DFT results

SrHfGeO5 [C2/c] by DFT (r2SCAN) → average Bader volume per Sr atom 17.0 Å3, average Bader volume per Hf atom 9.9 Å3, average Bader volume per Ge atom 8.0 Å3, average Bader volume per O atom 15.4 Å3
MnRh4Ga3 [Pmmm] by DFT (r2SCAN) → average interband ε₂ between 800 and 2500 nm 27